DFT results

## CoFeCrSi (space group F-43m)
r²SCAN results
magnetic moment on the chromium atom: 1.75 μ_B
magnetic moment on the iron atom: 0.17 μ_B
magnetic moment on the cobalt atom: 1.20 μ_B
magnetic moment on the silicon atom: -0.05 μ_B

## Fe4NbTi3 (space group P4/mmm)
r²SCAN results
magnetic moment on the niobium atom: -0.56 μ_B

## Al2MnHf (space group Cmcm)
r²SCAN results
magnetic moment on the hafnium atom: -0.19 μ_B
magnetic moment on the manganese atom: 3.12 μ_B

## Co6FeZr2 (space group C2/m)
r²SCAN results
magnetic moment on the zirconium atom: -0.37 μ_B
magnetic moment on the iron atom: 2.63 μ_B

## MnNi5Pt2 (space group Pbam)
r²SCAN results
magnetic moment on the manganese atom: 3.74 μ_B
magnetic moment on the platinum atom: 0.33 μ_B

## Hf4AlBi2 (space group I4/mcm)
r²SCAN results
magnetic moment on the hafnium atom: 0.25 μ_B

## IrNi2Sr (space group R3m)
r²SCAN results
magnetic moment on the iridium atom: 0.29 μ_B

## BaMgIn (space group Imm2)
r²SCAN results
magnetic moment on the magnesium atom: 0.05 μ_B

## Rb2CdPuS4 (space group P2/m)
r2SCAN+rVV10 results
magnetic moment on the plutonium atom: 4.05 μ_B

## AgPdBa6 (space group R-3)
r²SCAN results
magnetic moment on the silver atom: -0.04 μ_B

## PuCa2LiS4 (space group P2/m)
r²SCAN results
magnetic moment on the plutonium atom: 4.71 μ_B

## HfTiRuIr (space group F-43m)
r²SCAN results
magnetic moment on the hafnium atom: -0.03 μ_B
magnetic moment on the ruthenium atom: 0.39 μ_B
magnetic moment on the iridium atom: 0.21 μ_B

## BaFeP2O8 (space group C2/m)
r2SCAN+U results
magnetic moment on the iron atom: 3.77 μ_B

## C14H28CuN2O12S2 (space group P-1)
r2SCAN+rVV10 results
magnetic moment on the copper atom: 0.75 μ_B

## Co2Rb3Br8 (space group R-3m)
r2SCAN+U+rVV10 results
magnetic moment on the cobalt atom: 2.49 μ_B

## Y2CrSbO7 (space group Imma)
r2SCAN+U results
magnetic moment on the chromium atom: 2.48 μ_B